Simulation summary

1. non-crystalline InGaZnO4 formed by cooling at 3 kelvin per picosecond, O atom (bonded to 1 In and 2 Ga; 2.62 Å from the defect) at an O vacancy (charge +2; the missing O was bonded to 1 In and 2 Ga; nearest metals Ga at 2.2 Å, In at 2.5 Å, Ga at 2.7 Å, Ga at 3.2 Å and In at 3.7 Å): LAK on r2SCAN geometries (remark: such values missed their lab check; a learned potential made the glass; includes a lasting rearrangement of the glass) NQCC C_Q for ¹⁷O 4.97 MHz